{"formula": "calcium palladium gallium germanide (Ca2Pd4Ga3Ge)", "sg": "P-4m2", "xc": "r2SCAN", "zz component of the Ca electric-field-gradient tensor in its principal axis system [×10²¹ V/m²]": 0.88, "Ca quadrupolar asymmetry parameter ηQ": 0.46, "magnitude of the Ca quadrupole coupling constant [MHz]": 0.867, "highest Ca NQR frequency [MHz]": 0.182, "zz component of the Ge electric-field-gradient tensor in its principal axis system [×10²¹ V/m²]": -6.72, "Ge quadrupolar asymmetry parameter ηQ": 0.00}
{"formula": "BaBeNpS4", "sg": "P21/m", "xc": "r2SCAN", "effective density of states in the valence band at 300 K [cm^-3]": 1.5e+19, "spacing between the uppermost valence band and the next one of like spin [eV]": 0.03, "absolute VBM↑–VBM↓ separation [eV]": 0.05}
{"formula": "zinc iron gallium oxide (Zn3Fe8GaO16)", "sg": "Pm", "xc": "r²SCAN+U shifted to the HSE06 gap", "RI at 589 nm (almost normal to the bc plane)": 2.21, "refractive index along the b axis at 589 nm": 2.36, "RI at 589 nm (3° from the c axis)": 2.37}
{"formula": "lanthanum cerium bromide (LaCeBr6)", "sg": "P-6", "xc": "r²SCAN+U", "effective density of states in the valence band at 300 K [cm^-3]": 1.2e+21, "spacing between the uppermost valence band and the next one of like spin [eV]": 0.56, "absolute VBM↑–VBM↓ separation [eV]": 0.56}